Calculated properties

Q: What does MACE-MPA-0 (machine-learned potential) give for Hg<sub>2</sub>CdMgTe<sub>4</sub> (P3m1)?
A: The Hill shear modulus is 12.45 GPa, the VRH Young's modulus is 33.18 GPa, the C11 is 51.98 GPa, the C12 is 28.28 GPa, the C13 is 20.17 GPa and the C33 is 56.07 GPa.